Simulation summary

Nb$_{12}$RhAu$_{3}$ (Pmmm, #47) by r2SCAN → nearest-neighbour spacing d(Nb–Nb) 2.52 Å, Nb–Rh nearest-neighbor distance 2.87 Å, Nb–Au nearest-neighbor distance 2.91 Å
Sc2Pt2Ga3Sn (Cm) by r2SCAN → Pt–Ga nearest-neighbor distance 2.56 Å, Pt–Sn nearest-neighbor distance 2.68 Å, Sc–Pt nearest-neighbor distance 2.78 Å